Relaxed structures from a DFT study of Y on Al's site next to a vacancy of O in Al2O3 (R-3c)

They can include metastable forms and reference structures, such as a clean host or a free molecule. Learned potentials proposed many of the starting structures, and made any amorphous part.

A periodic cell (Al75O113Y), relaxed in HSE06:
189
Lattice="4.7596 10.9917 -4.3321 7.1393 -9.6178 -4.3321 -11.8989 -1.374 -4.3321" pbc="T T T"
Al 0.002 0 -11.081
Al 0 -2.744 -10.595
Al -2.376 1.37 -10.586
Al 2.384 1.377 -10.588
O 1.654 -2.843 -9.755
O -0.719 -1.263 -9.761
O 1.465 0 -9.752
O -0.719 1.26 -9.756
O -3.123 -5.363 -9.746
O -0.93 -4.108 -9.745
O -3.115 -2.842 -9.729
O 4.034 -1.262 -9.748
O -3.304 0.001 -9.732
O 6.218 0.001 -9.749
O 4.023 1.261 -9.733
O -3.12 2.839 -9.724
O 1.654 2.86 -9.743
O -0.93 4.092 -9.743
O -3.114 5.364 -9.746
Al -4.764 -5.491 -8.899
Al -0.013 -5.491 -8.908
Al -2.36 -1.364 -8.906
Al 2.392 -1.372 -8.909
Al 7.141 -1.367 -8.909
Al 0.006 2.735 -8.901
Al 4.773 2.745 -8.913
Al -4.784 2.761 -8.919
Al -2.384 6.849 -8.909
Al -4.764 -8.244 -8.415
Al -2.383 -4.114 -8.419
Al 2.378 -4.116 -8.427
Al -4.767 -0.001 -8.434
Al 0.032 -0.002 -8.445
Al 4.766 0.004 -8.43
Al 9.516 0.001 -8.425
Al -2.374 4.102 -8.417
Al 2.386 4.119 -8.423
Al -4.761 8.244 -8.427
O -3.836 -9.618 -7.583
O -6.413 -8.36 -7.572
O -1.661 -8.351 -7.575
O -4.029 -6.762 -7.573
O 0.728 -6.741 -7.573
O -6.22 -5.509 -7.584
O -1.461 -5.483 -7.573
O 3.31 -5.489 -7.583
O -4.033 -4.242 -7.579
O 0.73 -4.228 -7.586
O 5.491 -4.225 -7.581
O -6.431 -2.659 -7.621
O -1.65 -2.624 -7.576
O 3.114 -2.637 -7.589
O 7.869 -2.63 -7.575
O 0.936 -1.376 -7.587
O 5.685 -1.368 -7.581
O 10.441 -1.369 -7.579
O -1.608 -0.116 -7.626
O 3.116 -0.112 -7.581
O 7.87 -0.111 -7.574
O 0.741 1.483 -7.583
O 5.493 1.487 -7.577
O 10.246 1.484 -7.58
O -1.454 2.73 -7.566
O 3.309 2.747 -7.577
O 8.064 2.746 -7.575
O -6.226 2.776 -7.624
O -4.034 4.01 -7.58
O 0.73 4.005 -7.578
O 5.494 4.006 -7.582
O -6.414 5.616 -7.587
O -1.658 5.589 -7.571
O 3.112 5.605 -7.583
O 0.928 6.846 -7.573
O -3.841 6.866 -7.588
O -6.41 8.135 -7.59
O -1.663 8.108 -7.568
O -4.031 9.729 -7.584
O -3.871 -1.345 -7.514
O -6.396 -0.106 -7.53
O -4.046 1.435 -7.482
Al -7.145 -6.876 -6.736
Al -2.375 -6.865 -6.734
Al 2.395 -6.868 -6.735
Al -4.792 -2.8 -6.738
Al 0.017 -2.753 -6.743
Al 4.762 -2.742 -6.746
Al 9.519 -2.738 -6.737
Al -2.323 1.329 -6.705
Al -7.172 1.426 -6.74
Al 2.39 1.371 -6.741
Al 7.142 1.373 -6.745
Al -4.766 5.523 -6.741
Al -0.004 5.486 -6.732
Al 4.76 5.493 -6.749
Al -2.375 9.628 -6.742
Al 2.382 -9.623 -6.321
Al -4.757 -5.536 -6.25
Al 0.005 -5.497 -6.258
Al -7.205 -1.405 -6.276
Al 2.384 -1.377 -6.265
Al 7.139 -1.373 -6.257
Al -2.306 -1.343 -6.257
Al 4.76 2.749 -6.261
Al -9.546 2.772 -6.253
Al -4.768 2.829 -6.286
Al 0.021 2.759 -6.258
Al -2.377 6.872 -6.257
Al 2.379 6.862 -6.256
Al 7.138 6.867 -6.264
Al 4.77 -5.487 -6.246
O 4.033 -9.738 -5.416
O 1.667 -8.13 -5.42
O 6.41 -8.131 -5.413
O -0.917 -6.872 -5.414
O 3.85 -6.854 -5.399
O -3.102 -5.613 -5.413
O 1.656 -5.607 -5.416
O 6.417 -5.604 -5.405
O -5.483 -4.101 -5.398
O -0.727 -4.009 -5.418
O 4.032 -4.01 -5.416
O -8.096 -2.779 -5.424
O 1.471 -2.757 -5.422
O 6.215 -2.75 -5.42
O -3.315 -2.727 -5.405
O -5.632 -1.727 -5.443
O -10.247 -1.485 -5.415
O -0.677 -1.495 -5.418
O 4.027 -1.49 -5.428
O -7.866 0.116 -5.414
O 1.665 0.113 -5.415
O 6.411 0.116 -5.408
O -10.446 1.377 -5.412
O -0.872 1.395 -5.39
O 3.851 1.373 -5.404
O -5.824 1.611 -5.448
O -3.121 2.608 -5.394
O 1.666 2.639 -5.415
O 6.413 2.635 -5.403
O -7.944 2.676 -5.405
O -0.729 4.232 -5.411
O 4.029 4.237 -5.424
O -5.497 4.28 -5.424
O -3.302 5.496 -5.419
O 1.455 5.49 -5.412
O 6.214 5.503 -5.43
O -0.726 6.756 -5.412
O 4.03 6.759 -5.419
O 1.663 8.34 -5.397
O 6.398 8.347 -5.423
O 3.84 9.617 -5.416
Y -4.586 0.009 -4.976
Al 4.754 -8.25 -4.576
Al -2.378 -4.118 -4.574
Al 2.381 -4.129 -4.576
Al -9.517 0.004 -4.57
Al 0.025 -0.009 -4.566
Al 4.76 -0.019 -4.579
Al -2.38 4.136 -4.567
Al 2.384 4.126 -4.572
Al 4.756 8.247 -4.576
Al 2.385 -6.875 -4.095
Al -4.776 -2.801 -4.065
Al 0.007 -2.756 -4.095
Al 4.751 -2.765 -4.104
Al -7.15 1.387 -4.068
Al 2.385 1.379 -4.094
Al 0.003 5.504 -4.087
Al 4.747 5.515 -4.107
Al -2.281 1.422 -4.038
O 0.923 -4.128 -3.257
O -1.643 -2.867 -3.251
O 3.104 -2.871 -3.254
O 0.734 -1.268 -3.251
O 3.295 -0.007 -3.251
O 3.1 2.869 -3.254
O 3.101 5.397 -3.256
O 3.108 -5.391 -3.246
O -4.016 -1.334 -3.209
O -6.248 0.025 -3.214
O -1.435 -0.006 -3.245
O -3.94 1.295 -3.207
O 0.74 1.263 -3.24
O -1.617 2.894 -3.233
O 0.923 4.13 -3.243
Al -2.376 -1.388 -2.399
Al 2.365 -1.394 -2.407
Al 0.022 2.753 -2.388
Al 0.005 0 -1.917

A periodic cell (Al75O113Y, charge -1, net moment 1 μB), relaxed in HSE06:
189
Lattice="4.7596 10.9917 -4.3321 7.1393 -9.6178 -4.3321 -11.8989 -1.374 -4.3321" pbc="T T T"
Al -0.004 0.009 -11.072
Al -0.002 -2.739 -10.583
Al -2.379 1.373 -10.579
Al 2.378 1.376 -10.59
O 4.034 -1.267 -9.755
O -3.097 -5.37 -9.743
O -0.918 -4.107 -9.734
O -3.107 -2.851 -9.743
O 1.652 -2.853 -9.749
O -0.729 -1.259 -9.733
O -3.307 0.002 -9.734
O 1.457 0.002 -9.748
O 6.212 0 -9.749
O -0.73 1.261 -9.737
O 4.031 1.258 -9.748
O -3.109 2.857 -9.738
O 1.652 2.862 -9.745
O -0.926 4.122 -9.742
O -3.106 5.38 -9.743
Al -4.762 -5.511 -8.909
Al -0.003 -5.49 -8.903
Al -2.382 -1.371 -8.896
Al 2.384 -1.364 -8.913
Al 7.138 -1.365 -8.903
Al -4.757 2.742 -8.91
Al 0.002 2.749 -8.91
Al 4.753 2.748 -8.908
Al -2.374 6.865 -8.907
Al -4.777 -8.249 -8.473
Al -2.381 -4.118 -8.424
Al 2.353 -4.102 -8.423
Al -4.762 -0.005 -8.425
Al 0.002 0 -8.42
Al 4.762 0 -8.428
Al 9.514 -0.007 -8.411
Al -2.38 4.122 -8.424
Al 2.38 4.122 -8.428
Al -4.754 8.237 -8.418
O -3.829 -9.615 -7.567
O -6.423 -8.363 -7.553
O -1.633 -8.361 -7.558
O -4.036 -6.759 -7.576
O 0.72 -6.752 -7.581
O -6.221 -5.482 -7.559
O -1.463 -5.494 -7.579
O 3.229 -5.445 -7.574
O -4.028 -4.232 -7.58
O 0.708 -4.224 -7.583
O 5.493 -4.242 -7.582
O -6.394 -2.643 -7.587
O -1.653 -2.626 -7.572
O 3.115 -2.63 -7.59
O 7.874 -2.606 -7.586
O -3.833 -1.37 -7.579
O 0.924 -1.384 -7.6
O 5.682 -1.377 -7.586
O 10.445 -1.373 -7.572
O -6.405 -0.116 -7.583
O -1.645 -0.099 -7.56
O 3.118 -0.112 -7.606
O 7.861 -0.106 -7.578
O -4.036 1.482 -7.596
O 0.724 1.488 -7.588
O 5.489 1.482 -7.583
O -6.203 2.746 -7.587
O -1.456 2.748 -7.573
O 3.311 2.744 -7.598
O 8.048 2.747 -7.572
O -4.032 4.015 -7.588
O 0.717 4.02 -7.603
O 5.489 4.007 -7.583
O -6.396 5.619 -7.583
O -1.647 5.604 -7.575
O 3.112 5.61 -7.593
O -3.831 6.868 -7.579
O 0.919 6.877 -7.597
O -6.413 8.133 -7.575
O -1.65 8.128 -7.582
O -4.027 9.722 -7.575
O 10.22 1.459 -7.534
Al -7.135 -6.873 -6.74
Al -2.387 -6.874 -6.746
Al 2.372 -6.854 -6.743
Al 4.768 -2.76 -6.739
Al -4.751 -2.749 -6.744
Al 0.001 -2.736 -6.734
Al 9.529 -2.75 -6.741
Al -7.138 1.37 -6.743
Al -2.395 1.388 -6.746
Al 2.382 1.369 -6.743
Al 7.134 1.374 -6.735
Al -4.756 5.497 -6.738
Al 0.014 5.501 -6.743
Al 4.761 5.492 -6.744
Al -2.385 9.613 -6.739
Al 2.364 -9.612 -6.259
Al -4.761 -5.5 -6.264
Al -0.008 -5.493 -6.259
Al -7.139 -1.383 -6.266
Al 2.396 -1.394 -6.281
Al 7.143 -1.375 -6.257
Al 4.756 2.744 -6.262
Al -9.495 2.768 -6.263
Al -4.78 2.752 -6.273
Al 0.01 2.753 -6.269
Al -2.377 6.867 -6.261
Al 2.39 6.884 -6.271
Al 7.144 6.867 -6.261
Al 4.763 -5.506 -6.241
Al -2.362 -1.366 -6.244
O 1.679 0.074 -5.491
O -3.142 2.631 -5.462
O 1.681 2.695 -5.501
O 1.468 5.527 -5.462
O 4.008 -9.738 -5.403
O 1.637 -8.133 -5.416
O -0.926 -6.866 -5.416
O 3.813 -6.876 -5.403
O -3.11 -5.606 -5.419
O 1.636 -5.608 -5.408
O 6.366 -5.59 -5.355
O -5.482 -4.012 -5.412
O -0.736 -4.007 -5.415
O 4.028 -4.009 -5.414
O -8.048 -2.761 -5.415
O 1.462 -2.761 -5.429
O -3.3 -2.74 -5.417
O 6.224 -2.75 -5.418
O -10.222 -1.519 -5.387
O -5.492 -1.492 -5.42
O -0.712 -1.475 -5.399
O 4.042 -1.495 -5.424
O -7.862 0.104 -5.417
O -3.127 0.114 -5.424
O 6.411 0.11 -5.416
O -10.367 1.389 -5.358
O -5.69 1.371 -5.423
O 3.84 1.37 -5.42
O -7.854 2.643 -5.409
O 6.406 2.633 -5.419
O -5.5 4.242 -5.426
O -0.725 4.222 -5.387
O 4.05 4.245 -5.43
O -3.309 5.5 -5.422
O 6.227 5.495 -5.416
O -0.728 6.762 -5.417
O 4.042 6.762 -5.427
O 6.419 8.341 -5.403
O 1.642 8.357 -5.418
O 3.818 9.579 -5.397
O 6.379 -8.238 -5.271
O -0.896 1.409 -5.335
Al -2.389 -4.123 -4.578
Al 2.38 -4.125 -4.575
Al -9.509 -0.003 -4.561
Al -4.792 -0.01 -4.574
Al 4.758 -0.005 -4.578
Al -2.43 4.119 -4.575
Al 2.407 4.155 -4.594
Al 4.765 8.228 -4.561
Al 4.735 -8.257 -4.541
Al 0.098 -0.002 -4.496
Al 2.373 -6.87 -4.094
Al -4.764 -2.751 -4.098
Al -0.007 -2.768 -4.097
Al 4.765 -2.752 -4.092
Al -2.46 1.339 -4.119
Al 2.354 1.344 -4.088
Al -7.146 1.38 -4.092
Al 0.01 5.53 -4.102
Al 4.787 5.504 -4.094
O 0.925 -4.137 -3.255
O -1.662 -2.86 -3.25
O -4.051 -1.266 -3.252
O -6.236 -0.009 -3.255
O 3.334 -0.032 -3.254
O -4.087 1.249 -3.258
O -1.928 2.868 -3.296
O 3.149 2.891 -3.263
O 1.073 4.309 -3.306
O 3.109 -5.387 -3.247
O 3.113 -2.868 -3.248
O 0.734 -1.346 -3.225
O -1.516 0.001 -3.244
O 3.188 5.432 -3.241
Y 0.075 2.469 -2.745
Al -2.405 -1.372 -2.404
Al 2.388 -1.381 -2.406
Al -0.002 -0.079 -1.859
